Simulation summary

* low-density a-InGaZnO4 model with ρ = 5.53 g·cm⁻³, In atom (bonded to 5 O; to 6 O without the defect; 2.30 Å from the defect) at an O vacancy (charge +2; the missing O was bonded to 1 In and 2 Ga; nearest metals In at 2.3 Å, Ga at 2.5 Å, Zn at 2.9 Å, Ga at 3.1 Å and Ga at 3.5 Å): DFT-r2SCAN (remark: not checked against measurements; a learned potential made the glass; without the cell's charged background, about 0.2 eV higher per unit of positive charge; with the core hole its sign may differ) initial-state In 1s core-level shift (CLS) from the mean In binding energy in the defect-free film 0.28 eV, initial-state In 1s core-level binding energy shift relative to the same atom in the defect-free structure 0.33 eV
* the reaction Al(C2H5)2* → Al(C2H5)* + C2H5* on Al-terminated γ-TiAl(110): harmonic transition-state theory on RPBE//rev-vdW-DF2 (remark: no saddle, as the path falls straight to the products; a reactant or product has no intact minimum) log10 of the reverse rate constant in s⁻¹ at 300 °C, per site at unit coverages 9.3
* ordered Ga0.125Al0.875N [Cm], W substituting for Ga, ordered alloy, chemical potentials referenced to the elemental phases: rev-vdW-DF2 with HSE06 band edges (remark: not checked against measurements) formation energy ΔEf with the Fermi level at the center of the bandgap 3.44 eV, defect charge state q (EF at midgap) 1 e
* the gas-phase ion-pair formation e⁻ + HfPhCl3 → HfCl3⁺ + Ph⁻ + e⁻: ωB97M-V//ωB97X-D3(BJ) (remark: not checked against measurements) reaction threshold energy from thermochemistry at 0 K 10.51 eV
* gaseous RuClBr2⁺, triplet, cation of: dibromochlororuthenium: ωB97X-D3(BJ) (remark: a ground state's spin is unsure) Ru–Cl distance 2.093 Å, Ru–Br distance (center to ligand) 2.221 Å, Br–Ru–Br interatomic angle 117 °, Br–Ru–Cl interatomic angle 121 °
* the reaction CH2OH* → CHOH* + H* on Mo(111): r2SCAN+rVV10//rev-vdW-DF2 (remark: the same calculation in rev-vdW-DF2 missed its lab check) ETS − EIS, with the adsorbed reactant as initial state 0.71 eV
* vacancy-compensated Gd-doped Pca2₁ ZrO2, Gd on 6.25% of cation sites and vacancies on 1.56% of O sites, biaxially strained (-3%) (001) film, single Zr30Gd2O63 SQS, coherent polarization reversal, O-crossing path through Pbcm (cation planes traversed): r2SCAN+rVV10 average anion displacement relative to the cations 0.754 Å, path-averaged dynamical charge of the anion -1.92 e
* the aqueous half-reaction [FeCl3(H2O)3] + e⁻ ⇌ [FeCl3(H2O)2]⁻ + H2O: LC-ωPBE-D3(BJ)/SMD//B3LYP-D4 with no outer waters and a literature proton hydration energy (remark: the same calculation in ωB97M-V/SMD missed its lab check; the method's mean absolute error on like measurements is 0.44 V) standard electrode potential vs SHE 1.04 V
* gallium-doped TiO2 in the rutile phase (3 Ga replacing Ti, 1 Ga interstitial, 16-f.u. cell), most stable configuration found, cell and ions fully relaxed, P1 symmetry, ideal rutile axes (a ≤ b): PBEsol on r2SCAN+rVV10 geometries (remark: not checked against measurements; the rutile cell can't hold a distortion that may lower it) mean Born dynamical charge of oxygen in the a direction -2.60 e, average Z*bb(O) -2.58 e, mean O Born charge Z* parallel to the c axis -3.20 e
* hydroxylated (101) face of α-cristobalite (SiO2) bearing 4.9 Q³ silanols per nm², etch step (*O)SiF3 + HF(g) → *OH + SiF4(g) (HF breaking the last Si-O back bond), in-plane cell area of 1.63 nm²: HSE06-D3(BJ)//r2SCAN+rVV10 with a ωB97M-V cluster correction (remark: not checked against measurements) pre-reaction adsorption energy (negative = favorable) -0.57 eV, E(separated products) − E(separated reactants) 0.04 eV, reaction energy ΔEr (free reactants to adsorbed products, desorption excluded) -0.31 eV, desorption energy E_des of the volatile product 0.35 eV
* Lu+Nb co-substituted HfO2 with the tetragonal P42/nmc structure (cation-site fractions: 3.12% Lu, 3.12% Nb), cell and ions relaxed to zero stress, single Hf30LuNbO64 SQS cell: DFT-PBEsol (remark: not checked against measurements) shortest lattice parameter of the pseudocubic cell 5.047 Å, intermediate pseudocubic lattice parameter 5.051 Å, longest pseudocubic lattice constant 5.172 Å
* pristine Rh(111), Ru atom (in O3Ru; bonded to 3 O, and to Rh of the surface) of reacted RuO4 (split into O3Ru (on Rh) and O (on Rh)), adsorption density 1.01 nm⁻²: r2SCAN on r2SCAN+rVV10 geometries (remark: other products may be lower) Q_Bader of Ru (ground state) 1.44 e, Bader charge on core-ionised Ru, counting the hole's positive charge 1.02 e, gain in QTAIM electron population of the adsorbate due to the core hole (exaggerates the charge transfer) 1.13